Computed values

DFT (PBEsol) gives WTiCAs (P$\bar{6}$m2, no. 187) a volume of 12.9 Å³ per atom. DFT-LDA predicts that Ir$_2$BaAs$_2$ (I4/mmm, no. 139) has an energy of formation of -0.61 eV per atom. PET-OMAD-S (machine-learned potential) predicts that KCuAgBiCl6 (R3) has a shear modulus (Hill average) of 2.96 GPa, a Young's modulus (Hill average) of 8.09 GPa, a highest zone-centre vibration of the computed cell of 265.3 cm⁻¹, a Poisson's ratio (Hill average) of 0.368, a longitudinal speed of sound in a polycrystal of 1.953 km/s and a transverse speed of sound in a polycrystal of 0.894 km/s. r2SCAN meta-GGA gives LaYCN2O2 (P3m1) a static permittivity of 12.4. HSE06 hybrid DFT predicts that La2MgO2 (I4/mmm) has a bulk modulus of 41 GPa. PET-OMat-S (machine-learned potential) predicts that NiRuSrSi$_2$ (I$\bar{4}$m2, no. 119) has a volume of 17.5 Å³ per atom. DFT (PBEsol) predicts that LiK$_2$As (R3m, no. 160) has a density of 2.221 g/cm³, a mean distance to the nearest neighbour of 3.047 Å, a lattice constant a of 4.835 Å and a mean distance from the As site to its 3 nearest neighbours of 2.791 Å. r2SCAN meta-GGA gives ScRbC$_2$S$_2$O$_4$ (P$\bar{1}$, no. 2) a computed band gap of 2.72 eV. PET-OMat-S (machine-learned potential) predicts that NiB (I4$_1$/amd, no. 141) has an energy relative to the Cmcm structure of 0.33 meV/atom. mBEEF predicts that B$_4$P$_2$AsSb (P3m1, no. 156) has a computed band gap of 0.57 eV. HSE06 hybrid DFT predicts that InTlS (P3m1, no. 156) has a highest zone-centre vibration of the computed cell of 205.4 cm⁻¹ and an energy of mixing from In2S and Tl2S in the P-3m1 structure of -10.27 meV/atom. DFT-LDA gives LaGe$_5$ (Immm, no. 71) a volume of 20.2 Å³ per atom.